Calculated properties

Compound	Space group	Functional	Remark	Result
Rh5Mg	#65	r2SCAN	-	bare Drude plasma energy 4.71 eV; minimum Drude plasma frequency over polarization directions 3.51 eV; position of the lowest plasmon resonance 8.22 eV; −Re(ε)/Im(ε) at a wavelength of 633 nm 0.67; solar absorptance αs (opaque) 23 %; visible light transmittance of a 10 nm film 12 %
AuPd14Zr	#123	r2SCAN	-	calculated VBM–CBM gap 0.00 eV
PuNa2KCl6	#146	r2SCAN+rVV10	-	shortest Na–Cl distance 2.72 angstrom; shortest Pu–Cl distance 2.73 angstrom; shortest K–Cl distance 3.02 angstrom
SnCdGeBr6	#163	r2SCAN+rVV10	-	Cd 4d electron count per atom (filled states) 10; barycentre of the filled part of the Cd 4d band referenced to the valence band edge Ev -8.53 eV; Sn 5s electron count per atom (filled states) 1.9; barycentre of the filled part of the Sn 5s band referenced to the valence band edge Ev -5.55 eV; Sn 5p electron count per atom (filled states) 1.4; Ge 4s electron count per atom (filled states) 2.0
(I2)(AsF6)	C2/m	r2SCAN+rVV10	-	absolute value of the nuclear quadrupole coupling constant of iodine 2006 MHz; highest-frequency I NQR line 551 MHz
Zr3LaBa4O12	#229	r2SCAN	-	unscreened plasma frequency 2.03 eV; Fermi-surface rms average of vF 3.66 ×10⁵ m/s; resistivity–mean free path product (ρλ) 47.2 ×10⁻¹⁶ Ω m²; spin polarization P of the electric current -100 %
VAlMgO4	#74	r2SCAN+U	-	E_above_hull 27 meV atom⁻¹; density 3.98 g cm⁻³
HoHP4O12	#14	r2SCAN	4f levels left out	pressure coefficient of the band gap dE_g/dP 78.5 meV/GPa; calculated derivative of the band gap with respect to ln V -2.91 eV; calculated volume deformation potential of the minimum direct band gap -3.55 eV; K 37.1 GPa
CuAc2CeS5	#36	r2SCAN	-	shortest Cu–S distance 2.30 angstrom; shortest Ce–S distance 2.77 angstrom; shortest Ac–S distance 3.02 angstrom
Co2La10Cs2I17	#12	r2SCAN+rVV10	-	Cs 5p electron count per atom (filled states) 6.0; barycentre of the filled part of the Cs 5p band referenced to the valence band edge Ev -10.46 eV; La 5d electron count per atom (filled states) 2.1; barycentre of the filled part of the La 5d band referenced to the valence band edge Ev -2.73 eV; La 4f electron count per atom (filled states) 0.2; barycentre of the filled part of the La 4f band referenced to the valence band edge Ev -2.39 eV
GaAgCaF6	#163	r2SCAN	-	electron density-of-states effective mass 0.55 m_e; conduction-band effective DOS at 300 K 1e+19 per cm³; E_CB2 − E_CB1 1.57 eV; hole effective mass 7.9 m_e; valence band DOS mass 21 m_e; effective density of states in the valence band at 300 K 2.5e+21 per cm³
VNb2Ge6	#21	r2SCAN	-	resistivity–mean free path product along the worst axis 35.2 ×10⁻¹⁶ Ω m²